First-principles data

We ran HSE06 on AlTaGe [I4mm, No. 107] (lattice parameters set to WAlGe values) and found that its density of states within about 0.2 eV of the Fermi level is 0.547 states/eV per atom and its mean Fermi velocity is 4.892 10⁵ m/s. We ran PBEsol on SnWTi2 [Cmcm, No. 63] and found that its density of states within about 0.2 eV of the Fermi level is 0.410 states/eV per atom. When CrCo3Te4 [P-43m] is calculated with PBEsol, the density of states within about 0.2 eV of the Fermi level is 0.929 states/eV per atom, the spin polarisation near the Fermi level is 32.18 % and the largest spin moment on one atom is 1.400 μB. We ran WC on Au2Ge [Fm-3m, No. 225] and found that its density of states within about 0.2 eV of the Fermi level is 0.406 states/eV per atom and its mean Fermi velocity is 9.909 10⁵ m/s. When Al5Co4Ru [Cmmm, No. 65] is calculated with PBEsol, the density of states within about 0.2 eV of the Fermi level is 0.300 states/eV per atom. We ran LDA on V5Tl [Cmmm] and found that its density of states within about 0.2 eV of the Fermi level is 0.728 states/eV per atom. When Sn3S2Se2Te2 [P3m1, No. 156] is calculated with HSE06+D3(BJ), the density of states within about 0.2 eV of the Fermi level is 0.133 states/eV per atom. We ran LAK on B2 RuHf and found that its density of states within about 0.2 eV of the Fermi level is 0.148 states/eV per atom. We ran PBEsol on Pt4Al5Ge [Cmmm] and found that its density of states within about 0.2 eV of the Fermi level is 0.305 states/eV per atom. When Nb5Se4 [I4/m] is calculated with HISS, the density of states within about 0.2 eV of the Fermi level is 0.385 states/eV per atom. When AgCu7 [Fm-3m, No. 225] is calculated with LDA+SOC, the density of states within about 0.2 eV of the Fermi level is 0.310 states/eV per atom, the shear modulus (Hill average) is 61.81 GPa, the Young's modulus (Hill average) is 166.3 GPa, the elastic constant C11 is 222.5 GPa, the elastic constant C12 is 157.6 GPa and the elastic constant C44 is 94.99 GPa. When Y2Cr2C3 [C2/m] (-2% biaxial strain in the (001) plane) is calculated with MS-B86bl, the density of states within about 0.2 eV of the Fermi level is 0.549 states/eV per atom, the energy relative to the unstrained cell is 8.897 meV/atom and the mean in-plane stress, positive in tension is -5.425 GPa. When α-AuTi (-1.6% [001] uniaxial strain) is calculated with LDA, the density of states within about 0.2 eV of the Fermi level is 0.509 states/eV per atom, the mean Fermi velocity is 4.009 10⁵ m/s, the energy relative to the unstrained cell is 2.005 meV/atom and the uniaxial stress, positive in tension is -2.295 GPa. We ran PBEsol on KS [P6_3/mmc, No. 194] (from an initial WZ structure) and found that its density of states within about 0.2 eV of the Fermi level is 3.239 states/eV per atom, its mean Fermi velocity is 0.742 10⁵ m/s and its energy relative to the P-62m structure is 768.0 meV/atom. When Zn5NiTi2 [I4/mmm, No. 139] (+1% biaxial strain parallel to (110), zero out-of-plane strain) is calculated with PBEsol, the density of states within about 0.2 eV of the Fermi level is 0.683 states/eV per atom, the energy relative to the unstrained cell is 2.233 meV/atom and the mean in-plane stress, positive in tension is 2.587 GPa. When BiLuO2 [R-3m, No. 166] (+1.5% [0001] uniaxial strain) is calculated with LDA (VWN), the density of states within about 0.2 eV of the Fermi level is 0.134 states/eV per atom.